Computed values

Crystal  System  Theory  Remark  Result
gas-phase reaction Ru(EtCp)Et(CO)2 → RuEt(CO)2 + EtCp  -  ωB97M(2)//PBE0-D3(BJ)  not checked against measurements; far from the other functionals  bond-breaking enthalpy at 298 K 413.4 kJ/mol
bare α-quartz SiO2(0001), closed by siloxane bridges  band of the Hf-N stretch of N bonded to two C and Hf (mixed with the torsion of CH3 bonded to C; one mode per cell) at the reacting site after the step Hf(NEtMe)4 → Hf(NEtMe)3* + NEtMe*, 1.4 nm² cell  r2SCAN+rVV10  such values missed their lab check in r2SCAN+rVV10; the product may have lower forms  vibrational frequency in the harmonic approximation 302 cm-1; harmonic frequency with H replaced by D 261 cm-1